First-principles data

An In atom (with a share of the trapped electrons; neighbours O at 2.13, 2.23 and 2.30 Å; nearest metal Zn at 2.82 Å; 4.48 Å from the defect) at interstitial H (charge -1; as a hydroxyl; nearest metals Zn at 2.3 Å, Zn at 2.4 Å, Ga at 3.0 Å, In at 3.0 Å and Zn at 3.0 Å) in InGaZnO4 (amorphous, low density, 5.53 g/cm³) was studied in r2SCAN (remark: a learned potential made the glass; metals trap two of the electrons, and in HSE06 such forms are almost never as stable as charge +1; includes a lasting rearrangement of the glass), where its gain of s electrons in the atom's sphere (relative to the same atom without the defect) equals 0.22.